{"compound": "TaV4WC6 (tantalum vanadium tungsten carbide)", "space_group": "P-6, #174", "system": "(0001) plane strained biaxially by +0.8%", "method": "DFT (r2SCAN)", "strain normal to the (0001) plane [%]": -0.335}
{"compound": "PbGeSe3", "space_group": "P3m1", "system": "-3% biaxial strain in the (0001) plane", "method": "rVV10", "strain normal to the (0001) plane [%]": 4.318}
{"compound": "TiSiC2", "space_group": "R3m, #160", "system": "(0001) plane strained biaxially by -1.5%", "method": "DFT (PBEsol)", "strain normal to the (0001) plane [%]": 0.811}
{"compound": "trigonal Te", "space_group": "P3121", "system": "+1% biaxial strain in the (0001) plane", "method": "DFT (PBE)", "strain normal to the (0001) plane [%]": -0.659}